- (10-10) HfMoP surface [P-62m], t_film = 17.8 Å: DFT (PBEsol) surface energy per unit area 2.53 J m⁻²
- (11-20) Al4BiAs2Sb surface [R3m], t_film = 4.3 Å: DFT (PBE) surface energy per unit area 0.40 J m⁻²
- (11-20) ZnTlGaO4 surface [R3m], t_film = 5.1 Å: PBE+D3(BJ) (remark: doubtful: it includes the strain energy of another functional's geometry) surface energy per unit area 1.05 J m⁻²
- (001) FeSi-type RuSi surface, t_film = 9.4 Å: DFT (PBEsol) surface energy per unit area 2.42 J m⁻²
- (100) ZrTa2 surface [I4/mmm], t_film = 5.0 Å: PET-MAD-S 1.6 (machine-learned potential) surface energy per unit area 2.24 J m⁻²
- (110) WGeSi surface [I4mm], t_film = 11.6 Å: revPBE (remark: doubtful: it includes the strain energy of another functional's geometry) surface energy per unit area 1.87 J m⁻²
- Ba2LaNbO6 [C2/m], (010) surface, 12.3 Å film: PET-MAD-S 1.6 (machine-learned potential) surface energy per unit area 1.11 J m⁻²
- (100) orthorhombic Ag3Sn surface, t_film = 9.8 Å: MACE-MPA-0 (machine-learned potential) surface energy per unit area 0.58 J m⁻²
- (100) Cu3In2AlO6 surface [C2/m], t_film = 14.1 Å: DFT (PBEsol) surface energy per unit area 1.79 J m⁻²
- (0001) alpha-quartz SiO2 surface, t_film = 5.5 Å: rigid-ion Morse (force field) surface energy per unit area 2.65 J m⁻²; vs expt.: SiO2 (quartz, P3121): mean surface energy 0.78 J/m² (powder)
- (10-10) InN surface, t_film = 6.2 Å: DFT (PBEsol) (remark: doubtful: it includes the strain energy of another functional's geometry) surface energy per unit area 1.29 J m⁻²
- (110) rock-salt AgCl surface [Fm-3m], t_film = 9.6 Å: PET-OMAD-S (machine-learned potential) surface energy per unit area 0.40 J m⁻²
- BaZrGe2 [Pmn21], (100) surface, 5.8 Å film: DFT (PBEsol) (remark: doubtful: it includes the strain energy of another functional's geometry) surface energy per unit area 0.76 J m⁻²
- InAl3 [Pmmm], (110) surface, 7.2 Å film: DFT (PBE) surface energy per unit area 0.53 J m⁻²
- Zn6TeS2Se3 [C2], (100) surface, 6.0 Å film: PET-OMat-S (machine-learned potential) surface energy per unit area 0.37 J m⁻²
- Hf4CN [Cmmm], (100) surface, 3.8 Å film: SevenNet-l3i5 (machine-learned potential) surface energy per unit area 1.66 J m⁻²
- wurtzite InSb [P63mc], (11-20) surface, 9.4 Å film: r2SCAN meta-GGA surface energy per unit area 0.38 J m⁻²
- (11-20) ZrWN2 surface [P-6m2], t_film = 5.5 Å: r2SCAN meta-GGA (remark: doubtful: it includes the strain energy of another functional's geometry) surface energy per unit area 0.76 J m⁻²
- ZrTiO4 [C2/m], (001) surface, 14.5 Å film: DFT (PBE) (remark: doubtful: it includes the strain energy of another functional's geometry) surface energy per unit area 0.73 J m⁻²
- (110) ZrTi2N2O surface [I4mm], t_film = 8.7 Å: r2SCAN meta-GGA surface energy per unit area 1.25 J m⁻²
- Zn2STe [R3m], (11-20) surface, 8.1 Å film: revPBE (remark: doubtful: it includes the strain energy of another functional's geometry) surface energy per unit area 0.07 J m⁻²
- (110) CaHF surface [F-43m], t_film = 5.7 Å: PBE+D3(BJ) surface energy per unit area 0.79 J m⁻²
- (010) IrNiGeSi surface [Pmc21], t_film = 17.8 Å: PET-OMat-S (machine-learned potential) surface energy per unit area 2.30 J m⁻²
- (101) L10 NiFe surface [P4/mmm], t_film = 12.3 Å: DFT (PBE) surface energy per unit area 2.14 J m⁻²
- (110) L10 PtFe surface, t_film = 9.5 Å: DFT (PBEsol) surface energy per unit area 2.53 J m⁻²
- HgZnTe2 [R3m], (11-20) surface, 4.5 Å film: PET-MAD-S 1.6 (machine-learned potential) surface energy per unit area 0.20 J m⁻²
- (110) TiTaRu2 surface [P4/mmm], t_film = 8.7 Å: DFT (PBE) (remark: doubtful: it includes the strain energy of another functional's geometry) surface energy per unit area 2.20 J m⁻²
- W2MoSi6 [Fmmm], (010) surface, 15.7 Å film: MACE-MPA-0 (machine-learned potential) surface energy per unit area 2.22 J m⁻²
- (110) Pt2Pd3 surface [Immm], t_film = 9.1 Å: SevenNet-l3i5 (machine-learned potential) surface energy per unit area 1.14 J m⁻²
- (010) GeSiN2O surface [Cc], t_film = 8.5 Å: MACE-MPA-0 (machine-learned potential) surface energy per unit area 1.67 J m⁻²
- (11-20) CoCu surface [P-6m2], t_film = 3.7 Å: SevenNet-0 (machine-learned potential) surface energy per unit area 2.01 J m⁻²
- (010) ordered WGe0.5Si1.5 surface [Amm2], t_film = 9.1 Å: DFT (PBEsol) surface energy per unit area 2.34 J m⁻²